Computed values

At the CCSD(T)//ωB97X-D3(BJ) level, the gas-phase ion-pair formation e⁻ + InH(OMe)2 → InH(OMe)⁻ + OCH3⁺ (rearranged) + e⁻ (remark: not checked against measurements) shows a thermochemical threshold energy at 0 K of 8.50 eV. According to CCSD(T)//ωB97X-D3(BJ), the reaction ScCl₂(NCO)(g) + e⁻ → ScCl(NCO)⁺(g) + Cl⁻(g) + e⁻ (remark: not checked against measurements) has a thermochemical threshold energy at 0 K of 8.68 eV. At the PBE0-D3(BJ)//ωB97X-D3(BJ) level, the gas-phase dissociative electron attachment e⁻ + InH2(OiPr) → InH(OiPr) + H⁻ (remark: not checked against measurements) shows a thermochemical threshold energy at 0 K of 2.20 eV. According to CCSD(T)//ωB97X-D3(BJ), the gas-phase dissociative ionization e⁻ + BMe(OH2) → BMe⁺ + H2O + 2 e⁻ (remark: not checked against measurements) has a thermochemical threshold energy at 0 K of 9.02 eV. According to PBE0-D3(BJ)//ωB97X-D3(BJ), the Br-loss channel forming CFCl₂⁻ in DEA to gaseous CFCl₂Br (remark: not checked against measurements) has a thermochemical threshold energy at 0 K of 0.59 eV. According to B2GP-PLYP-D3(BJ)//ωB97X-D3(BJ), the gas-phase dissociative electron attachment e⁻ + CdF2 → CdF + F⁻ (remark: not checked against measurements) has a thermochemical threshold energy at 0 K of 1.01 eV. According to r2SCAN-D4//ωB97X-D3(BJ), the process InFI(g) + e⁻ → InF(g) + I⁺(g) + 2e⁻ (remark: not checked against measurements) has a thermochemical threshold energy at 0 K of 11.33 eV. At the B2GP-PLYP-D3(BJ)//ωB97X-D3(BJ) level, the gas-phase dissociative electron attachment e⁻ + FeH(CO)3 → Fe(CO)3 + H⁻ (remark: not checked against measurements; spin-contaminated) shows a thermochemical threshold energy at 0 K of 2.24 eV.